DFT results

Calculations on CoFeSi [P-3m1] with r2SCAN yield a formation energy of -0.35 eV/atom.